When the aqueous equilibrium C6H5O7³⁻ ⇌ C6H4O7⁴⁻ + H⁺ (ligand, in any protonation state: citrate) is calculated with LC-ωPBE-D3(BJ)/SMD//B3LYP-D4 with no outer waters and a literature proton hydration energy (remark: the same calculation in ωB97M-V/SMD missed its lab check; the method's mean absolute error on like measurements is 3.8 log units), the pK_a at 25 °C is 31.7.
When the aqueous equilibrium [VF5(OH)]⁻ ⇌ [VOF5]²⁻ + H⁺ is calculated with PBE0-D3(BJ)/SMD//B3LYP-D4 with no outer waters and a literature proton hydration energy (remark: the same calculation in ωB97M-V/SMD missed its lab check; the method's mean absolute error on like measurements is 4.1 log units), the pK_a at 25 °C is -6.3.
We ran ωB97M-V/C-PCM//B3LYP-D4 with no outer waters and a literature proton hydration energy on the acid dissociation [NbOCl₂(OH)(H₂O)₂] ⇌ [NbOCl₂(OH)₂(H₂O)]⁻ + H⁺ in water (remark: the same calculation in ωB97M-V/SMD missed its lab check) and found that its pK_a at 25 °C is -1.5.
We ran PBE0-D3(BJ)/SMD//B3LYP-D4 with no outer waters and a literature proton hydration energy on the aqueous equilibrium CH3N4⁺ ⇌ CH2N4 + H⁺ (ligand, in any protonation state: tetrazolate) (remark: the same calculation in ωB97M-V/SMD missed its lab check; the method's mean absolute error on like measurements is 3.8 log units) and found that its pK_a at 25 °C is -5.3.